First-principles data

Crystal; Symmetry; Case; Functional; Density of states N(E) averaged over approximately EF ± 0.4 eV [states/eV per atom]
CrCS; Pmn2_1; neutral V(C) center, cell size N_atoms = 24; WC; 0.650
Nb4RuAlC2; P-3m1; -; PBEsol; 0.493
ordered In0.5Ga0.5As0.5Sb0.5; R3m; Cd(Ga) center, 1 out of 7; LDA; 0.138
Hf2TaNbC4; C2/m; Y substituting for Hf (site 3 of 3), 25% Y; r²SCAN+D3(BJ)+SOC; 0.260
Pt3CoSi4; P2_1/m; -; PBE; 0.250
WReO6; P4/mmm; neutral W(Re) center, cell size N_atoms = 32; PW91; 0.135
ordered Sn0.2Ge0.8; Imm2; As(Ge) center (site 5 of 5), x_As = 12.5%; PBE+D3(BJ); 0.199
Nb3V3As2; R32; -; PBE; 0.665